DFT results

At the rev-vdW-DF2 level, the Mo(C₆H₆)₂ adsorbate on Mo(111) shows a ΔZPE_ads of -0.11 eV, a sum of net atomic Bader charges over the adsorbate of -0.54 e, a work function change upon adsorption at one adsorbate per 1.55 nm² of -0.80 eV and a highest adsorbate normal-mode frequency (harmonic approximation) of 3095 cm⁻¹.